{"formula": "Y occupying one Hf site in a monoclinic HfO2(010) stack with Mo(110) top and bottom electrodes and extra O at an areal density of 5.6 nm⁻²", "case": "10.5 Å from the electrode's outer plane at interface 2, in the monoclinic HfO2, at a site bonded to 7 O, 9.4×10¹³ per cm²", "xc": "HSE06", "remark": "one site in one model", "equilibrium defect charge state at the electrode's Fermi level [e]": -1, "change in the electrode's Bader electron count caused by the defect": -0.39, "shortest bond distance from the Y atom, to a neighboring O [Å]": 2.160, "net Bader charge of the Y atom [e]": 2.26}